Computed values

| Formula | Space group | System | Theory | Result |
|---|---|---|---|---|
| Ca3Pd8Au | #8 | neutral palladium vacancy (V_{Pd}) (site 1 of 4), 36-atom supercell | HSE06 | density of states within about 0.4 eV of the Fermi level 0.420 states/eV per atom |
| delta′-Ti2N | #141 | niobium replacing titanium (Nb_{Ti}), with 12.5% niobium | optB88-vdW | density of states within about 0.4 eV of the Fermi level 0.559 states/eV per atom |
| Lu4NiGa12 | #229 | hafnium replacing lutetium (Hf_{Lu}), 1 out of 8 | r2SCAN+rVV10 | density of states within about 0.4 eV of the Fermi level 0.263 states/eV per atom |
| Hf2Ta2NbC5 | I4/mmm | neutral Nb vacancy, 50-atom cell | r2SCAN+SOC | density of states within about 0.4 eV of the Fermi level 0.218 states/eV per atom |
| Cs2PdAuO4 | #38 | - | r2SCAN-L | density of states within about 0.4 eV of the Fermi level 0.562 states/eV per atom |
| TaCo2 | #227 | rhenium replacing tantalum (Re_{Ta}), 1 out of 8 | PBEsol | density of states within about 0.4 eV of the Fermi level 1.429 states/eV per atom; spin polarisation near the Fermi level -10.96 %; largest spin moment on one atom 0.323 μB |
| Sc3CuZn3Si2 | #157 | neutral scandium on the zinc site (Sc_{Zn}), 27-atom supercell | BEEF-vdW | density of states within about 0.4 eV of the Fermi level 0.433 states/eV per atom |
| Y2Ir4Ge3Si | #115 | neutral iridium vacancy (V_{Ir}) (site 3 of 3), 30-atom supercell | LDA | density of states within about 0.4 eV of the Fermi level 0.435 states/eV per atom |